DFT results

Task: estimate the HISS result for substitutional nitrogen (N_O) near the interface in an amorphous SiO2-on-InGaZnO4 stack, both layers amorphous (1.3 Å into the amorphous SiO2 from interface 1, at a site bonded to 2 Si + 1 Zn) (remark: one site in one model; shallow levels aren't counted).
Answer: equilibrium trap charge state with EF at Ev of a-InGaZnO4 1 e and stable charge state at the CBM of amorphous InGaZnO4 -1 e